SiO₂/Si₃N₄, Si atom (bonded to 3 N at 1.76 to 1.78 Å; 1.8 Å from the defect's centre; 6.5 Å into the amorphous Si3N4 from the interface) at an N vacancy (charge -3; 6.2 Å into the amorphous Si3N4 from the interface) in a stack
functional: PBEsol ΔSCF on HSE06 geometries
remark: atoms' shifts narrowly missed their lab check; one small model of the interface; not converged with the cell's size; the frozen core made Si's shifts 12% too large in test molecules
Si 2p core-level shift with respect to the mean binding energy in the interior of a-Si₃N₄ without the defect: -2.55 eV
Si 2p initial-state shift with respect to the average binding energy in the interior of the amorphous Si₃N₄ without the defect: -1.93 eV
final-state shift ΔEFS(Si 2p) vs. the mean line inside a-Si₃N₄ without the defect: -0.62 eV

Al₂O₃ on SiO₂ (both amorphous), Si atom (bonded to 4 O at 1.61 to 1.66 Å; bonded to the added O; 1.7 Å into the amorphous SiO2 from the interface) at interstitial O (charge -2; 0.4 Å into the amorphous SiO2 from the interface) in a stack
functional: HSE06 ΔSCF
remark: atoms' shifts narrowly missed their lab check; one small model of the interface; includes a wider rearrangement of the stack; atoms move off their sites; a lower structure may be missing; the frozen core made Si's shifts 12% too large in test molecules
Si 2p core-level shift with respect to the mean binding energy in the interior of a-SiO₂ without the defect: -1.56 eV

SiO2 on Si(001) under 1.5% biaxial compression, Si atom (bonded to 1 H at 1.47 Å, 1 O at 1.65 Å and 2 Si at 2.28 to 2.31 Å; bonded to the added O; 1.2 Å into the Si from the interface) at interstitial O (charge 0; 0.1 Å into the Si from the interface) in a stack
functional: r²SCAN ΔSCF on HSE06 geometries
remark: atoms' shifts narrowly missed their lab check; one small model of the interface; the frozen core made Si's shifts 12% too large in test molecules
binding-energy shift of the Si 2p photoemission line from its mean position in the defect-free Si interior: 0.88 eV

nitrided SiO2 on the polar faces of 4H-SiC, Si atom (bonded to 3 O at 1.61 to 1.66 Å and 1 Si at 2.48 Å; 1.3 Å from the defect's centre; 4.0 Å into the amorphous SiO2 from the interface at the C face (000-1) of 4H-SiC) at an O vacancy (charge 0; 4.3 Å into the amorphous SiO2 from the interface at the C face (000-1) of 4H-SiC) in a stack
functional: r²SCAN ΔSCF on HSE06 geometries
remark: atoms' shifts narrowly missed their lab check; one small model of the interface; the frozen core made Si's shifts 12% too large in test molecules; includes this model's interface dipole
Si 2p XPS chemical shift from the mean binding energy in the defect-free 4H-SiC interior: 1.98 eV